DFT results

| crystal | space group | system | method | CBM depth below vacuum [eV] |
|---|---|---|---|---|
| ScInSe2 | R3m | (11-20) surface, 7.6 Å film | r2SCAN | 3.90 |